r²SCAN predicts that BaCuAlSi2S7 in P31 has a formation energy of -1.1 eV per atom.